DFT results

CrFe5Al4 [No. 123], +2.25% uniaxial deformation along [001], cell otherwise fixed
functional: MACE-MPA-0 (machine-learned potential)
E_strained − E_unstrained: 3.327 meV atom⁻¹
longitudinal stress in uniaxial tension (+) or compression (−): 3.804 GPa

In5P4Sb [I-4m2], -1.5% uniaxial strain along [001]
functional: PBEsol
E_strained − E_unstrained: 0.935 meV atom⁻¹
longitudinal stress in uniaxial tension (+) or compression (−): -0.736 GPa